Computed values

At the HSE06 level, Mo3Cu4Al4 in Cm shows a density of states N(E) averaged over approximately E_F ± 0.4 eV of 0.332 states/eV per atom.

According to optB88-vdW, MgZr12Al3 in P4/mmm has a density of states N(E) averaged over approximately E_F ± 0.4 eV of 0.912 states/eV per atom.

According to r2SCAN, a neutral vacancy on the Te sublattice (VTe) in Sc6CuTe2 in P-62m (simulation box of 27 atoms) has a density of states N(E) averaged over approximately E_F ± 0.4 eV of 1.126 states/eV per atom.

According to SOGGA11, a neutral Cr vacancy in TiCrCo2 in P4/mmm (32-atom cell) has a density of states N(E) averaged over approximately E_F ± 0.4 eV of 0.934 states/eV per atom, a spin polarization P close to the Fermi level of 51.51 %, a total spin moment per cell of 26.59 μ_B and a largest local magnetic moment (spin contribution) of 2.084 μ_B.

At the AM05 level, CoNiV4Se8 in P-1 (remark: doubtful: the average over energy may be far from the value at the Fermi level itself, and can even change the other way) shows a density of states N(E) averaged over approximately E_F ± 0.4 eV of 0.813 states/eV per atom.

At the BEEF-vdW level, Mn2Fe5Ni3 in P2/m shows a density of states N(E) averaged over approximately E_F ± 0.4 eV of 1.129 states/eV per atom, a spin polarization P close to the Fermi level of -28.44 % and a largest local magnetic moment (spin contribution) of 2.984 μ_B.

At the mBEEF level, a neutral C interstitial defect (C_{i}) in Ag2In6Sn in Cm (simulation box of 27 atoms) shows a density of states N(E) averaged over approximately E_F ± 0.4 eV of 0.390 states/eV per atom.

At the r2SCAN level, Pt substituting for Rh in Nb6FeRh in Pm-3 (1 in 4) (remark: doubtful: the average over energy may be far from the value at the Fermi level itself, and can even change the other way) shows a density of states N(E) averaged over approximately E_F ± 0.4 eV of 0.759 states/eV per atom.